Q: What does PBEsol+U give for orthorhombic NaLi₃Cu₄O₄ (space group Imm2, orthorhombic) (remark: doubtful: it includes the strain energy of another functional's geometry)?
A: The enthalpy of mixing ΔH_mix from the I4/mmm end members LiCuO and NaCuO is 47.35 meV atom⁻¹.